First-principles data

corundum (Al2O3), arsenic-on-aluminum substitution, charge -3, spin 1/2, about C1 symmetry, nucleus: Al with 6 O at 1.85 to 2.02 Å, 2.67 Å from the atom with the most spin / PBEsol on HSE06 geometries (remark: this charge is never the stable one; the sign means little, as η is near 1) / ²⁷Al quadrupolar coupling constant 3.50 MHz